Within PBE, Cu3Au-type Ni3Pt is found to have an average volume per atom of 12.2 Å^3/atom.

Ge5Si4Sn (space group I-4, #82) was studied in PBEsol (remark: without LO-TO splitting), where its highest optical phonon frequency at Γ equals 400 cm^-1.

Within PBEsol, Ni4MgSn (space group P-6m2) (at 10 GPa) is found to have a lattice parameter a of 4.115 Å, a lattice constant c of 4.978 Å, a mass density of 8.595 g/cc, a ⟨d_NN⟩ of 2.400 Å and a mean bond length between the Sn site and its 11 nearest neighbours of 2.568 Å.

AgAsSr (space group P6_3/mmc, #194) was studied in r²SCAN (remark: doubtful: the gap is so narrow that the bands may be crossed or inverted), where its theoretical E_g^dir equals 0.084 eV.

Li3Ru3PdO8 (space group R-3m) (on the lattice of Li3Fe3PdO8) was studied in LDA, where its total magnetic moment per atom equals 0.20 μB per atom.

HfO4V (space group I-4m2, #119) (started as I-4m2) was studied in PBEsol, where its DOS near E_F (about ±0.2 eV) equals 0.552 states/eV per atom, its electron spin polarization in an energy window around E_F equals 94.27 % and its maximum local spin moment equals 0.995 μ_B.

Sn2HfS5Se (space group P3m1) was studied in rev-vdW-DF2, where its electron band mass equals 0.47 m_e.

O9Sr3Ti2Zr (space group P-3m1, #164) was studied in rigid-ion Morse (force field), where its lowest ω_opt(Γ) (< 0 if imaginary) equals 109.1 cm^-1.

CrMo2N4V (space group P-6m2, #187) was studied in MACE-MPA-0 (machine-learned potential), where its lowest ω_opt(Γ) (< 0 if imaginary) equals 105.6 cm^-1.

Within BLYP, NiBi2SnO6 (space group Cm) (remark: not the ground state) is found to have a theoretical E_g of 0.00 eV.

A sheet of GaS (+6% uniaxial strain in its plane, at right angles to a shortest lattice vector, other dimensions held) was studied in PET-OMAD-S (machine-learned potential), where its E_strained − E_unstrained equals 23.18 meV atom⁻¹ and its 2D uniaxial stress σ (positive in tension) equals 4.264 N/m.

Within PET-OMAD-S (machine-learned potential), Ta2W3C2N3 (space group P3m1) (+0.5% biaxial strain in the (0001) plane) is found to have an average volume per atom of 10.5 Å^3/atom.

Within PET-OMat-S (machine-learned potential), Ni2PdPt (space group P4mm, #99) (remark: without LO-TO splitting) is found to have a highest optical phonon frequency at Γ of 255 cm^-1.

Within PBE+D3(BJ), W2Mo2S3Se5 (space group P3m1) (at 8 GPa) is found to have a lowest ω_opt(Γ) (< 0 if imaginary) of 30.81 cm^-1 and an ε_∞ (isotropic average) of 15.02.

Within PBEsol, Ag3AuBi3Sb (space group Pmm2, #25) is found to have a mass density of 10.83 g/cc, a ⟨d_NN⟩ of 2.953 Å, a lattice parameter a of 4.401 Å, a b-axis length of 10.03 Å, a lattice constant c of 4.410 Å and an average distance from the Bi site to the atoms in its nearest-neighbour shell of 3.352 Å.

Within PBE+D3(BJ), AlCl3 (space group C2/m) (+1.5% biaxial strain in the (001) plane, other dimensions held) is found to have an ε_s of 5.8.